Calculated properties

Q: What does PBE+D3 give for InGaNAs (space group P3m1) (remark: doubtful: it includes the strain energy of another functional's geometry)?
A: The formation energy is 0.2 eV per atom.

Q: What does MACE-MPA-0 (machine-learned potential) give for TiNbCSi (space group R3m)?
A: The formation energy is -0.7 eV per atom.

Task: estimate the TPSS result for Y<sub>3</sub>Sc<sub>4</sub>N<sub>7</sub> (space group R-3m) (ordering with R-3m symmetry, 43% of pairs unlike) (remark: doubtful: it includes the strain energy of another functional's geometry).
Answer: formation energy -1.9 eV per atom

Q: What does DFT-PBE give for PtZnGe<sub>2</sub> (space group P-3m1)?
A: The formation energy is -0.2 eV per atom.

Q: What does DFT-r2SCAN give for CaCo2ZrO6 (space group R32) (remark: doubtful: it includes the strain energy of another functional's geometry)?
A: The formation energy is -2.3 eV per atom.

Q: What does DFT-PBE give for Sc<sub>2</sub>InGaN<sub>4</sub> (space group P3m1) (ordering with P3m1 symmetry, 30% of pairs unlike)?
A: The formation energy is -0.9 eV per atom.

Q: What does DFT-r2SCAN give for CoPd (space group P3m1) (remark: doubtful: it includes the strain energy of another functional's geometry)?
A: The formation energy is 0.0 eV per atom.

Task: estimate the PET-OMat-S (machine-learned potential) result for ordered Sn<sub>0.25</sub>Ge<sub>0.75</sub>Br<sub>2</sub> (space group P-6m2) (remark: doubtful: it includes the strain energy of another functional's geometry).
Answer: formation energy -0.7 eV per atom

Q: What does DFT-PBE give for HfRu<sub>2</sub>IrO<sub>8</sub> (space group Pmmm)?
A: The formation energy is -1.5 eV per atom.

Q: What does LAK give for TaNbVN3 (space group P-6m2) (P-6m2 order with 0% unlike pairs) (remark: doubtful: it includes the strain energy of another functional's geometry)?
A: The formation energy is -1.2 eV per atom.

Q: What does DFT-PBE give for La<sub>3</sub>ScO<sub>6</sub> (space group P3m1)?
A: The formation energy is -3.4 eV per atom.

Q: What does MACE-MPA-0 (machine-learned potential) give for Ti<sub>12</sub>Cd<sub>2</sub>TlSn (space group P-6m2)?
A: The formation energy is -0.1 eV per atom.